r2SCAN gives an O atom (bonded to 1 Ga and 2 Zn; 3.33 Å from the defect) at an O vacancy holding one H (charge +1; as H on metal; the missing O was bonded to 1 In, 1 Ga and 2 Zn; nearest metals Ga at 1.9 Å, In at 2.2 Å, Zn at 2.3 Å, Zn at 2.5 Å and Zn at 3.6 Å) in amorphous InGaZnO₄ quenched at 270 K/ps (remark: such values missed their lab check; a learned potential made the glass; includes a lasting rearrangement of the glass) an electric quadrupole coupling constant C_Q of the O-17 nucleus of 5.10 MHz and an asymmetry ηQ of the quadrupole coupling tensor of 0.56.